Computed values

| Compound | Theory | Remark | log10 k_eff (s⁻¹) per molecule at 100 Pa co-reactant pressure and 200 °C | log10 k_eff (s⁻¹) per molecule at 100 Pa co-reactant pressure and 300 °C | log10 k_eff (s⁻¹) per molecule at 100 Pa co-reactant pressure and 400 °C |
|---|---|---|---|---|---|
| gas-phase reaction Y(OMe)3 + NH3 → Y(NH2)(OMe)2 + MeOH | transition-state theory on ωB97M-V | not checked against measurements; the saddle lies below the separated products; the reactants first form a complex; the barrier from the reactants' complex may be much higher | -1.0 | 0.5 | 1.6 |